First-principles data

We ran r²SCAN on Ti5NbNi6Ag3 (space group Cmmm) (middle pair) and found that its DOS near EF (about ±0.4 eV) is 0.765 states/eV per atom.
When the neutral point defect v(N) (next to 6 Ta) in Ta3V2CN4 (space group P-6m2, #187) (40 atoms per supercell) is calculated with HSE, the DOS near EF (about ±0.4 eV) is 0.231 states/eV per atom.
When the point defect Fe(V) (site 1 of 3) in pentavanadium octasulfide (space group C2/m, #12) (substituted fraction x = 1/10) is calculated with r²SCAN (remark: doubtful), the DOS near EF (about ±0.4 eV) is 0.483 states/eV per atom, the spin polarization near EF is 10.81 %, the net magnetic moment of the simulation cell (spin only) is 8.565 Bohr magnetons and the largest atomic spin magnetic moment is 1.624 Bohr magnetons.
We ran r2SCAN+SOC on LiMgWPd9 (space group I4/mmm, #139) and found that its DOS near EF (about ±0.4 eV) is 0.715 states/eV per atom and its enthalpy of mixing ΔH_mix from the P4/mmm end members Mg2WPd9 and Li2WPd9 is 3.913 meV atom⁻¹.
When titanium disilicide (space group P3212, #153) is calculated with HSE, the DOS near EF (about ±0.4 eV) is 0.311 states/eV per atom.
When the point defect Al(Sn) in CrRu2Sn (space group R-3m, #166) (substituted fraction x = 1/8) is calculated with GGA-PBEsol, the DOS near EF (about ±0.4 eV) is 0.657 states/eV per atom, the net magnetic moment of the simulation cell (spin only) is 0.000 Bohr magnetons and the largest atomic spin magnetic moment is 2.299 Bohr magnetons.
When the neutral point defect V(F) (2-fold site) in Rb2NaNbOF5 (space group I4mm, #107) (30 atoms per supercell) is calculated with r2SCAN+D3(BJ) (remark: doubtful: the average over energy may be far from the value at the Fermi level itself, and can even change the other way), the DOS near EF (about ±0.4 eV) is 0.303 states/eV per atom.
We ran revTPSS on the neutral point defect Mg(Al) in CaMg8Al4 (space group C2/m, #12) (26 atoms per supercell) and found that its DOS near EF (about ±0.4 eV) is 0.401 states/eV per atom.
When cadmium(II) oxide (space group Fm-3m, #225) is calculated with LDA+U+SOC, the DOS near EF (about ±0.4 eV) is 0.272 states/eV per atom.
We ran GGA-PBEsol on Li substituting for Ni (next to 3 Co and 9 Ni) in FeCo2Ni4 (space group R3m) (6.25% Li) and found that its DOS near EF (about ±0.4 eV) is 1.140 states/eV per atom, its spin polarization near EF is -52.92 %, its net magnetic moment of the simulation cell (spin only) is 31.77 Bohr magnetons and its largest atomic spin magnetic moment is 2.440 Bohr magnetons.
We ran GGA-PBEsol on the point defect Bi(Ti) (8-fold site) in hexagonal pentatitanium trisilicide (substituted fraction x = 1/30) and found that its DOS near EF (about ±0.4 eV) is 0.750 states/eV per atom.
When Pt4S2Se3Te3 (space group P1, #1) is calculated with rVV10, the DOS near EF (about ±0.4 eV) is 0.352 states/eV per atom.